Calculated properties

* AgPt₂Si₄ (space group R3̄m): r²SCAN avg. Bader vol. (Pt) 22.9 Å³, avg. Bader vol. (Ag) 19.7 Å³, avg. Bader vol. (Si) 13.1 Å³
* Sr3Zn8 (space group Immm): r²SCAN ΔEf -0.24 eV/atom
* Na₂LuWO₈P (space group Ibca): r²SCAN effective mass of electrons along the crystallographic a axis 2.1 m₀, electron effective mass along c 8.2 m₀, effective electron mass in the b direction 9.3 m₀
* RhZr₄Sc (space group C2/m): r²SCAN worst-axis ρ0λ 27.2 ×10⁻¹⁶ Ω m²
* ZnAg₃Sc₄ (space group P4/mmm): r²SCAN CIE 1976 lightness 68, CIELAB a* (+ red, − green) 7, b* (CIELAB color) -2, CIELAB chroma 8
* dhcp Co (space group P6₃/mmc): r²SCAN D(EF) 0.63 per eV per atom
* RbCsSiSeS₂ (space group C2/m): r2SCAN+rVV10 occupied Se 4p band centre relative to the VBM -1.14 eV, S 3p electron count per atom (filled states) 4.9, occupied S 3p band centre relative to the VBM -2.09 eV
* AlAuPtTi (space group F4̄3m): r²SCAN shortest Pt–Al bond length 2.74 angstrom, shortest Ti–Au bond length 2.74 angstrom
* Na2Ag3Zn (space group R-3m): r²SCAN zinc electric field gradient (Vzz) -6.13 ×10²¹ V/m², (Vxx − Vyy)/Vzz at the Zn site 0.00, modulus of the zinc nuclear quadrupole coupling e²Qq/h 18.1 MHz, Zn NQR frequency ν_NQR (highest line) 5.43 MHz
* Mg₇Sc₃ (space group C2/m): r²SCAN G-modulus 26.1 GPa, modulus of elasticity 65.8 GPa, lateral contraction ratio ν 0.26, crystallographic density Dx 2.22 g/cm^3, bulk modulus under hydrostatic loading 46.5 GPa, universal anisotropic index 5.0
* Ti4Sb2AsP (space group P-3m1): r²SCAN average volume per atom 18.6 Å³ per atom
* K₃S₃O₁₁H (space group P2₁/c): r²SCAN electron DOS mass mde 0.61 m₀, effective density of states in the conduction band at 300 K 1.2e+19 cm⁻³, energy separation to the next conduction band 0.65 eV, hole effective mass mp* 40 m₀, valence-band density-of-states effective mass 13 m₀, effective DOS Nv (T = 300 K) 1.2e+21 cm⁻³
* LaSr₂SbO₆ (space group P2₁/c): r²SCAN electron DOS mass mde 0.72 m₀, effective density of states in the conduction band at 300 K 1.5e+19 cm⁻³, energy separation to the next conduction band 0.10 eV, hole effective mass mp* 4.5 m₀, valence-band density-of-states effective mass 6.0 m₀, effective DOS Nv (T = 300 K) 3.7e+20 cm⁻³
* CoSc₃ (space group Pnma): r²SCAN reflectivity (450 nm) 56 %, reflectivity (550 nm) 53 %, reflectivity (633 nm) 55 %, reflectivity (650 nm) 55 %
* Am₃GaMnS₇ (space group P6₃): r²SCAN Am 5f electron count per atom (filled states) 6.4, EF-referenced center of mass of the occupied Am 5f partial DOS -0.84 eV, S 3p electron count per atom (filled states) 4.6, EF-referenced center of mass of the occupied S 3p partial DOS -2.90 eV
* C₂₁H₁₇ClFN₃O₂ (space group P1): r2SCAN+rVV10 average electron effective mass 34.00 m₀
* BiLuO₃ (space group R3c): r²SCAN G-modulus 30.9 GPa, modulus of elasticity 79.0 GPa, lateral contraction ratio ν 0.28, crystallographic density Dx 9.41 g/cm^3, bulk modulus under hydrostatic loading 56.1 GPa, universal anisotropic index 1.7
* VTi₁₅O₂₄ (space group P1): HSE maximum absolute local magnetic moment on V (atomic-sphere integration) 2.07 μB, maximum absolute local magnetic moment on Ti (atomic-sphere integration) 0.69 μB
* Nb₂O₂F₃ (space group C2/c): r²SCAN C46 -38.5 GPa
* Ru₃Sc₃As₂P (space group P6̄2m): r²SCAN Sc 3d electron count per atom (filled states) 1.9, EF-referenced center of mass of the occupied Sc 3d partial DOS -2.93 eV, Ru 4d electron count per atom (filled states) 7.4, EF-referenced center of mass of the occupied Ru 4d partial DOS -2.72 eV, As 4s electron count per atom (filled states) 1.5, EF-referenced center of mass of the occupied As 4s partial DOS -12.22 eV
* Ni₃Cs₂F₈ (space group C2/m): r2SCAN+U shifted to the HSE06 gap static refractive index n(0) 1.50, high-frequency dielectric constant 2.25, 589 nm refractive index 1.51, birefringence in the long-wavelength limit 0.013, birefringence at a wavelength of 589 nm 0.014, Abbe number (νd) 74
* Sc2ZrGa (space group P4/mmm): r²SCAN bandwidth of hyperbolic dispersion 0.00 eV, average interband contribution to Im(ε) in the 800–2500 nm range 32
* Sn₆Mn₆Tb (space group P6/mmm): r²SCAN G-modulus 48.3 GPa, modulus of elasticity 114 GPa, lateral contraction ratio ν 0.18, crystallographic density Dx 7.79 g/cm^3, bulk modulus under hydrostatic loading 59.0 GPa, universal anisotropic index 0.05
* CdMg₂K₃F₉ (space group P3̄m1): r²SCAN in-plane (ab) electron effective mass 0.61 m₀, electron effective mass along c 0.69 m₀